Computed values

Hf2Zn [I4/mmm, #139], r2SCAN structure
functional: HSE06 + Boltzmann transport with a constant relaxation time
remark: the same calculation in r2SCAN missed its lab check on Hall coefficients for a constant mean free path
ordinary weak-field Hall coefficient at 295 K (negative if electron-like) (field along a): -2.92 ×10⁻¹⁰ m³/C
ordinary weak-field Hall coefficient at 295 K (negative if electron-like) (field along c): -1.86 ×10⁻¹⁰ m³/C
ordinary weak-field Hall coefficient at 295 K (negative if electron-like) (averaged over directions): -2.57 ×10⁻¹⁰ m³/C

the (30-34)[1-210] symmetric tilt grain boundary in hcp Zr
functional: DFT-r2SCAN
remark: r2SCAN puts another bulk phase lower; may depend on the cell's size
shortest Zr-Zr distance: 2.83 Å

monoclinic HfO2, B_i, net spin 1 μB at charge -2 and 0 μB at charge -3, in a metastable form at charge -3
functional: DFT-r2SCAN
remark: one charge is never the lowest (negative U); such energies were too low in their lab check
vertical photoionization energy (electron release from charge -3): 1.49 eV

amorphous InGaZnO4 with 6.9 OH groups/nm², surface Ga atom (bonded to 4 O; 2.0 Å below the surface's top heavy atom; one of 2 alike)
functional: PBEsol ΔSCF on r2SCAN+rVV10 geometries
remark: its lab check passed, but had no case like this; one small patch, and a learned potential made the glass; the surface is metastable, as it has a lower form; its calibration, in a metal, may not carry over
core-level Ga 2p3/2 binding energy (from the vacuum level, calibrated to one measured line): 1121.70 eV